{"compound": "oxidation of the Zn–Te bond in the ZnTe cluster model Zn(OH)(H2O)2-TeH by H2O2 in aqueous solution", "system": "3 further explicit waters, etchant at 1 mol/L, multistep oxidation", "method": "LC-ωPBE-D3(BJ)/SMD//B3LYP-D4", "remark": "this method missed its lab check; includes the metal's uptake of water; the metal may hold too few waters", "free energy of the pre-reaction complex with respect to the isolated reactants at 25 °C [kJ mol⁻¹]": -2.1, "Gibbs energy of activation for TS1 measured from the separated reactants (Zn-O formation and H transfer, 25 °C) [kJ mol⁻¹]": 33.8, "ΔG(separated reactants → intermediate) at 25 °C, with the bond still intact and a new ligand other than water on the metal [kJ mol⁻¹]": 2.0, "Gibbs free energy of TS2 (Te–O bond formation, Zn–Te and O–O bond cleavage, H transfer) relative to the separated reactants at 25 °C [kJ mol⁻¹]": 118.8, "ΔGPC relative to isolated reactants (T = 25 °C) [kJ mol⁻¹]": -195.2}
{"compound": "AlAs", "space_group": "F-43m", "system": "recoiling As atom, bonded to 4 Al, 144-atom cell at 0 K, kicked about 3° off [-1-1-1], 3° from pointing at a bonded neighbour, on a line that passes 0.1 Å from the Al atom 2.5 Å ahead, one trajectory after a recoil of 11.9 eV", "method": "r2SCAN molecular dynamics", "time at which the potential energy reaches its maximum [fs]": 83.5, "PKA displacement at the potential energy maximum [Å]": 1.16, "Al–Al distance of closest approach in the simulation cell [Å]": 2.54, "d_min(Al–As) reached in the cell [Å]": 1.84, "As–As distance of closest approach in the simulation cell [Å]": 3.05}
{"compound": "Mo at the coincidence heterointerface of Rh(111) on Si-terminated 3C-SiC(111)", "system": "one solute atom per 0.75 nm², matched at 4:3 surface cells, rotated by 30°, SiC strained by 0.7% and 0.7%", "method": "RPBE", "remark": "the same calculation in r2SCAN missed its lab check; an idealized interface, with no sites tried inside the SiC; the conductor would break within itself first", "change in ideal work of separation per segregant atom, Rice-Wang thermodynamic model, segregant on the Rh fracture surface (negative if embrittling) [eV]": -0.25}
{"compound": "oxygen interstitial near the heterointerface of an amorphous Al2O3 film on amorphous InGaZn4O7", "system": "4.4 Å into the amorphous Al2O3 from interface 1, bonded to 3 Al at charge +2, bonded to 4 Al at charge -2", "method": "TASK", "remark": "one site in one model; shallow levels aren't counted; the defect moves or rebonds away from this site", "stable charge state at the VBM of amorphous InGaZn4O7 [e]": 0.00, "thermodynamically stable charge state for EF at the a-InGaZn4O7 CBM [e]": -2}